[DFT (LDA)] Ca2LaPt2PdGa3 in Amm2: density of states N(E) averaged over approximately EF ± 0.2 eV = 0.515 states/eV per atom
[DFT-PBEsol] yttrium scandium antimonide YSc2Sb3 in I4/mmm: E_f = -1.03 eV atom⁻¹
[DFT-r2SCAN] TaCu6Al5 intermetallic in Cmmm, +2.4% isotropic strain within the (001) plane: volume = 13.5 Å3/atom
[DFT-r2SCAN] FeZn6 intermetallic in Fm-3m, +3% isotropic strain within the (111) plane: calculated Eg = 0.00 eV
[HSE06+D3] C4H5N3O2 in P1, 8 GPa: calculated minimum direct band gap = 2.890 eV, mh* (harmonic average over directions) = 1.326 m_0
[PBE0] RbHSe in P2_1/m (remark: without LO-TO splitting): ω_max(Γ) = 2387 cm^-1
[PBEsol+DMFT] Co7Pd in P-6m2, +1% biaxial strain in the (10-10) plane: largest long-lived d-shell local moment in the paramagnetic state = 0.933 μB, largest equal-time local magnetic moment of any d shell = 1.669 μB, quasiparticle mass enhancement = 2.390
[rVV10] iron telluride Fe2Te in Cmcm, lattice fixed to that of Ni2Te (remark: doubtful): average nearest-neighbour interatomic distance = 2.433 Å, mean distance d_avg of the 10 nearest atoms from the Fe site = 2.508 Å
[HSE06+D3] C4H6S2 in P2_1/c: calculated minimum direct band gap = 2.841 eV
[PET-MAD-S 1.6 (machine-learned potential)] Nb2V2C3N in R-3m: volume = 10.1 Å3/atom
[GAM] Ta4VW intermetallic in P4mm (remark: doubtful): ΔE relative to the Pmmm configuration = 0.514 meV/atom
[DFT-PBEsol] Cd2Zn5S4Se3 in R3m: volume = 22.1 Å3/atom
[DFT-r2SCAN] LaCrN2 in P3121: density of states N(E) averaged over approximately EF ± 0.4 eV = 0.615 states/eV per atom
[BEEF-vdW] La4ZnAg2In in R-3m: volume = 29.2 Å3/atom
[DFT-HSE06] titanium molybdenum indium carbide TiMoInC in P6_3mc: calculated Eg = 0.00 eV
[MACE-MPA-0 (machine-learned potential)] Co2CuPtRu2Si6 in Pm (remark: doubtful: it relaxed to a cell whose proportions differ from the given one's by over 8%): softest optical mode frequency at q = 0 (negative if unstable) = 56.45 cm^-1
[DFT-r2SCAN] cesium potassium copper carbide CsKCu2C4 in P4/mmm, +1.5% isotropic strain within the (001) plane: calculated minimum direct band gap = 1.990 eV
[DFT-r2SCAN] copper chloride CuCl2, 2D form: density of states N(E) averaged over approximately EF ± 0.2 eV = 1.006 states/eV per atom
[PET-OMat-S (machine-learned potential)] molybdenum manganese arsenide MoMnAs in P-43m: volume = 15.7 Å3/atom
[DFT-HSE06] gamma-Cu9In4, 10 GPa: calculated Eg = 0.00 eV
[DFT-r2SCAN] Mo6SnPb intermetallic in Pm-3, +0.75% isotropic strain within the (001) plane: mass per unit volume = 10.99 g/cm^3, average nearest-neighbour interatomic distance = 2.613 Å, shortest Sn nearest-neighbour distance = 2.852 Å, maximum distance from Sn to its first-shell neighbors = 2.876 Å, (001) out-of-plane strain = -0.514 %
[GW (G₀W₀@PBE)] Ba3Sc2Bi4 in C2/m, +0.75% biaxial strain in the (100) plane: calculated Eg = 1.08 eV
[PBEsol+SOC] LaCuSb2O7Cl in P4/mmm, 12 GPa: maximum atom-resolved spin moment = 0.508 μB, magnitude of the largest atomic orbital magnetic moment = 0.033 μB
[DFT-PBEsol] Ca3MgC6 in Pm: calculated minimum direct band gap = 1.763 eV
[PBEsol+DMFT] NiFe8Pt3 intermetallic in P2/m: largest long-lived d-shell local moment in the paramagnetic state = 2.247 μB, largest equal-time local magnetic moment of any d shell = 2.612 μB
[DFT-HSE06] Ag2InGaS4 in P-3m1: calculated minimum direct band gap = 2.049 eV
[DFT (LDA)] ScNbRuIn intermetallic in P4mm, uniaxially strained by +1.6% along [100]: density of states N(E) averaged over approximately EF ± 0.2 eV = 0.832 states/eV per atom, Fermi velocity averaged over the Fermi surface = 2.320 10⁵ m/s
[rev-vdW-DF2] BiSeI in P2_1/m: electron band mass = 0.21 m_0
[DFT (LDA)] iridium copper telluride IrCu2Te6 in P-31m: density of states N(E) averaged over approximately EF ± 0.2 eV = 0.608 states/eV per atom
[r2SCAN0] BaScGeF in P4/nmm: calculated minimum direct band gap = 2.253 eV
[DFT-HSE06] C12H12Br12 in P-1: calculated Eg = 4.33 eV
[DFT-HSE06] stannite-type Cu2CdGeTe4, +1.2% isotropic strain within the (001) plane: volume = 29.2 Å3/atom